{"compound": "regular Si-N bond near the nitridated SiO₂/4H-SiC interface on either polar face of 4H-SiC", "system": "1.2 Å into the 4H-SiC from interface 2, the C face, (000-1), of 4H-SiC against nitrided SiO2, total charge 0, reaction: among the atoms of Si-N + H2O, a step that breaks O-H and forms N-H and Si-O", "method": "RPBE", "remark": "one path at one site in one model; not checked against measurements", "energy difference between final and initial states, E_f − Ei [eV]": 0.18}
{"compound": "N dangling bond (backed by three Ga) near the interface of HfO₂ on GaN(0001)", "system": "1.1 Å into the GaN from interface 2, the N face, (000-1), of GaN against HfO2, total charge 0, reaction: N-H + H′2 → N-H′ + HH′", "method": "r²SCAN+rVV10", "remark": "one path at one site in one model; the path dips below its start; not checked against measurements", "energy difference between final and initial states, E_f − Ei [eV]": -1.01}